First-principles data

## bare tetragonal SrTiO3(001), SrO-ended, ordered monolayer of the thiol C8H18S (R-SH → RS* + H*, R = octyl, H* on a surface anion), molecular coverage 4.95 nm⁻², 3 per periodic cell
BEEF-vdW on rev-vdW-DF2 geometries results
remark: not checked against measurements; protons moved, so the layer isn't quite the equation's product
average reaction energy per adsorbate (uncoated surface and gas as reference, negative = favourable): -1.40 eV

## aqueous conversion of [Sn(NH2OH)(OH)(H2O)2]⁺ (distorted seesaw, singlet, ligand bound by 1 O on N, protonated at amine N) to [Sn(NH2OH)(OH)(H2O)]⁺ (trigonal pyramidal, singlet, ligand bound by 1 O on N, protonated at amine N), balanced by liquid water; ligand, in any protonation state: hydroxylamine
PBE0-D3(BJ)/SMD//B3LYP-D4 with no outer waters results
remark: not checked against measurements
Gibbs energy change under standard-state conditions at 25 °C: -3.9 kJ mol⁻¹

## diffusion of the pair of substitutional Ru and a vacancy on Al sites along the Σ3 (112)[1-10] symmetric tilt grain boundary in CsCl-type IrAl
DFT-r2SCAN results
remark: not checked against measurements; the defect's lowest form includes an antisite, and might come apart; a path might leave an antisite behind; not relaxed in its magnetic state
[1-10] migration barrier: 2.53 eV

## hydroxylated hexagonal La2O3(0001), with 10.0 OH per nm², surface O atom (bonded to 2 La, and to Hf of the adsorbate; accepting an H bond from O; 0.1 Å above the adsorbate-free surface's top heavy atom) beside the adsorbed product of the step O-H* + O-Hf(C5H5)(NMe2)2* → (O)2Hf(C5H5)(NMe2)* + HNMe2 (earlier: HfCp(NMe2)3 binds at O-H and loses NMe2 as HNMe2), coverage 0.83 per nm²
PBEsol ΔSCF on r²SCAN+rVV10 geometries results
remark: its lab check passed, but had no case like this; one of several forms of this termination; the surface is metastable, as it has a lower form; the substrate's O line converged slowly; the product may have lower forms; a little less sure, as it converged slowly
ΔBE(O 1s) vs. the substrate peak: 0.93 eV

## monoclinic ZrO2 in P21/c, Al on Zr's site next to C on O's site, charge 0, spin 1/2, on the O site with 3 Zr at a mean 2.09 Å, about C1 symmetry, nucleus: O with 1 C at 1.45 Å and 3 Zr at 2.15 to 2.29 Å, 1.45 Å from the atom with the most spin
DD-PBE0 on HSE06 geometries results
remark: this charge is never the stable one
isotropic hyperfine interaction with the oxygen-17 nucleus: -7.88 MHz
uniaxial hyperfine constant b of the oxygen-17 nucleus (A∥ = a + 2b): -13.4 MHz
e²qQ/h for ¹⁷O: -6.25 MHz
local spin population from Voronoi analysis: 0.085 electrons

## monoclinic Ga2O3, C-H pair (C_{O}–H_{i}), 3-coordinate O site, mean O–Ga bond length 1.91 Å, spin-only moments 1 μB (charge 0) and 0 μB (charge -1)
HISS + one-dimensional multiphonon theory with HSE06 coupling results
remark: one charge is never the lowest (negative U); other routes probably dominate; depends on where the coupling is taken; such values missed their lab check badly, and real capture can be far faster
direct non-radiative multiphonon capture cross-section for electrons at 300 K, defect initially in charge state 0: 1.6e-20 cm²

## the reaction SiH3Cl* → SiH3* + Cl* on Si-terminated NbSi2(10-12) precovered with 16.3 F per nm², 1.53 nm² cell
harmonic transition-state theory on optB88-vdW//rev-vdW-DF2 results
remark: the same calculation in rev-vdW-DF2 missed its lab check on clean surfaces' barriers; the surface itself rearranges; an adsorbed state may be short-lived; it may split as it lands; the layer has a lower arrangement that the search missed; the barrier may be too high, as the path starts above the reactants' lowest state; the saddle has no imaginary mode on a rigid slab; the layer rearranges into a higher form than its reference, and a lower one may exist; may include a further rebuilding of the surface
log10 k_fwd (s⁻¹) at 200 °C: -27.9
log10 k_fwd (s⁻¹) at 300 °C: -21.3
log10 k_fwd (s⁻¹) at 400 °C: -16.6

## wurtzite BeO in P63mc, no. 186, interstitial H, N↑ − N↓ equivalent to 1 μB at q = 0 and 0 μB at q = -1
HISS results
remark: one charge is never the lowest (negative U); such values missed their lab check
vertical optical emission energy, conduction band to defect, charge 0 before capture: 2.72 eV
vertical optical transition energy for electron ionization at q = -1: 8.10 eV
E_em^vert (h⁺ capture, initial q = -1): 2.74 eV
vertical photoionization energy for hole emission from charge state 0: 8.13 eV